DFT results

We ran HSE06 on RhIr2Mg3Si3 [No. 189] and found that its calculated Eg is 0.00 eV.
We ran HSE03 on BiPbPtO6 [No. 149] and found that its calculated Eg is 0.00 eV.